Simulation summary

| formula | symmetry | case | theory | remark | highest Γ-point phonon frequency [1/cm] |
|---|---|---|---|---|---|
| Ag2CuVTe4 | P-42m | - | PBEsol | without LO-TO splitting | 273 |
| Zr2S3Te | Pm | - | rVV10 | without LO-TO splitting | 302 |
| CuFr5O2Po | P4/mmm | uniaxially strained by +1.5% along [110] | r²SCAN | without LO-TO splitting | 601 |
| intermetallic LaZnAl | Imm2 | (001) plane strained biaxially by -1% | r²SCAN | without LO-TO splitting | 270 |
| sodium gold strontium selenide NaAuSrSe2 | P2/c | - | MACE-MPA-0 (machine-learned potential) | without LO-TO splitting | 225 |
| Zr2NbSiC4 | P3m1 | - | MACE-MPA-0 (machine-learned potential) | without LO-TO splitting | 579 |
| francium indium selenide FrInSe2 | R-3m | - | PBEsol | without LO-TO splitting | 177 |
| HfCr2 | Fd-3m | - | HSE06 | without LO-TO splitting | 333 |
| magnesium hafnium nitride MgHf3N4 | Pm-3m | applied [001]–[110] shear of +1.2% | HSE06 | without LO-TO splitting | 558 |
| niobium selenide NbSe2 | R-3m | - | HSE06+D3(BJ) | without LO-TO splitting | 340 |
| Y2GeSi2 | Immm | - | HSE06 | without LO-TO splitting | 399 |
| actinium gallium fluoride AcGaF6 | R-3m | - | PET-MAD-S 1.6+D3(BJ) (machine-learned potential) | without LO-TO splitting | 603 |
| RuMn | R-3m | - | r²SCAN | not the ground state; doubtful; without LO-TO splitting | 262 |
| strontium palladium phosphide SrPdP | P-6m2 | - | MACE-MPA-0 (machine-learned potential) | without LO-TO splitting | 234 |
| zinc hafnium nitride ZnHfN2 | R-3m | - | PET-OMat-S (machine-learned potential) | without LO-TO splitting | 787 |
| ZnCdO2 | P4/mmm | - | vdW-DF2 | without LO-TO splitting | 428 |